DFT results

α-cristobalite SiO2(101) with single silanols (one OH per surface Si) at 4.9 per nm², reaction O-MoCl3(OH)* + H2O → O-MoCl2(OH)2* + HCl (co-reactant's ligand exchange; following O-H* + MoCl5 → O-MoCl4* + HCl and then O-MoCl4* + H2O → O-MoCl3(OH)* + HCl; the grafted Mo is bonded to one O of the surface), 1.63 nm² supercell | HSE06-D3(BJ)//r2SCAN+rVV10 (remark: not checked against measurements) | pre-reaction adsorption energy, negative when bound: -0.98 eV | reaction energy ΔE, separated reactants → separated products: 0.28 eV | ΔE_rxn from the separated reactants to the separated products, at the most favourable site found: 0.20 eV | product-complex energy relative to the separated reactants (products adsorbed, not yet desorbed): -0.27 eV | energy cost of desorbing the gaseous product from the surface: 0.54 eV
peroxide center from intrinsic hole trapping (q = +2) in low-density amorphous InGaZnO4 at 4.75 g/cc, within a few Å of an O site at E_V, initially d(O–Zn) = 1.91, 1.98 Å and d(O–In) = 2.06 Å | r2SCAN meta-GGA (remark: a learned potential made the glass; not checked against measurements, and a related check on crystals missed; one site in one model; the holes would rather be in the valence band) | (0/+2) level's depth below the conduction band minimum: 1.81 eV | (0/+2) level relative to the valence band maximum: -0.21 eV
dissociation of adsorbed CH3CH2OH into adsorbed CH3CHOH and H on Ru(0001) at an EtCp precoverage of 1.9 nm⁻², supercell area of 1.59 nm² | r2SCAN+rVV10//rev-vdW-DF2 (remark: not checked against measurements) | reaction energy with each species adsorbed separately: -0.25 eV
monoclinic HfO2 (P21/c), interstitial Ta, charge 0, spin 1/2, about C1 symmetry, nucleus: O with 4 Hf at 2.13 to 2.31 Å and 1 Ta at 2.19 Å, 2.19 Å from the atom with the most spin | r2SCAN on HSE06 geometries | ¹⁷O quadrupolar coupling constant C_Q: 1.90 MHz | N↑ − N↓ in the atom's Voronoi cell: 0.012 electrons